DFT results

Formula  Symmetry  Case  Functional  Remark  Result
orthorhombic BaGa₂Al₄  Cmmm  -  LDA  doubtful  density of states within about 0.2 eV of the Fermi level 0.340 states/eV per atom
tetragonal Co₃CuAl₂  P4mm  (110) surface plane, 3.9 Å slab  r²SCAN+rVV10  -  density of states within about 0.2 eV of the Fermi level 0.491 states/eV per atom; largest spin moment on one atom 1.797 μB
orthorhombic MgNi₂H₃  Cmce  (110) surface plane, 8.0 Å slab  r2SCAN  -  density of states within about 0.2 eV of the Fermi level 0.285 states/eV per atom
PtPd5Cu6  Cmmm  (010) surface, 18.9 Å film  HSEsol  doubtful  density of states within about 0.2 eV of the Fermi level 0.352 states/eV per atom